DFT results

1. rock-salt MgO, interstitial N atom, defect charge of -1: DFT-HSE06 distance between N and its nearest O neighbour 1.44 Å, radial force constant of the shortest N–O pair 31.7 eV/Å², distance between N and its 2 nearest Mg neighbours 1.90 Å, harmonic nitrogen–magnesium stretch constant for the 2 closest magnesium atoms 13.1 eV/Å², separation between nitrogen and its 3rd closest neighbouring magnesium atom 2.01 Å, N–Mg stretching force constant for the 3rd nearest Mg atom 7.5 eV/Å²
2. bixbyite In2O3 (space group Ia-3), N dopant on an O site, net charge +3 e, 2 unpaired e⁻, N relaxed away from the ideal site: DFT-HSE06 minimum nitrogen–oxygen separation within the combined coordination environment of N and its starting site 1.26 Å, minimum nitrogen–indium separation within the combined coordination environment of N and its starting site 2.31 Å, N–In distance for the 2nd nearest In atom among the neighbors of N and of its initial site 2.58 Å, interatomic distance from N to its 3rd nearest In among the neighbours of N and of its original site 2.63 Å, N–In distance (4th nearest In among the neighbors of N and of its original site) 3.26 Å
3. monoclinic HfO2 (space group P21/c), N on O's site, threefold O site, charge -1: DFT-r2SCAN distance between N and its nearest O neighbour 2.59 Å, radial force constant of the shortest N–O pair 5.1 eV/Å², distance between N and its 2nd closest neighboring O atom 2.61 Å, bond-stretching force constant between nitrogen and its 2nd closest oxygen atom 5.0 eV/Å²
4. monoclinic ZrO2, N dopant on an O site, threefold-coordinated O site, -1 charge state: DFT-HSE06 distance between N and its nearest O neighbour 2.60 Å, radial force constant of the shortest N–O pair 5.1 eV/Å², distance between N and its 2nd closest neighboring O atom 2.64 Å, bond-stretching force constant between nitrogen and its 2nd closest oxygen atom 5.3 eV/Å²